Computed values

With PBEsol on HSE06 geometries, we obtain for substitutional phosphorus on the silicon site complexed with a hydrogen interstitial in β-N$_{4}$Si$_{3}$ (P6$_{3}$/m) (charge -1, spin 1/2, about C1 symmetry, nucleus: P with 2 N at 1.74 to 1.76 Å, part of the defect and with the most spin) (remark: this charge is never the stable one; the isotropic part lacks core polarization; in a test radical the isotropic part was over 25% off the all-electron value) an isotropic ³¹P hyperfine coupling constant of 220 MHz and a ³¹P anisotropic hyperfine coupling constant b (A∥ = a + 2b) of 247 MHz.
With r2SCAN on HSE06 geometries, we obtain for substitutional nitrogen on the oxygen site complexed with a missing oxygen atom in tetragonal rutile O$_{2}$Sn (charge +2, spin 1/2, about C2v symmetry, nucleus: Sn with 5 O at 2.03 to 2.06 Å and 1 N at 2.25 Å, 2.25 Å from the atom with the most spin) (remark: the isotropic part lacks core polarization) a ¹¹⁹Sn isotropic hyperfine parameter of 137 MHz and a ¹¹⁹Sn dipolar hyperfine coupling T (A∥ = a$_{iso}$ + 2T) of 6.58 MHz.